Within DFT-PBEsol, ZrNbVN3 in P6_322 is found to have a net magnetic moment μ of 0.02 μB/atom.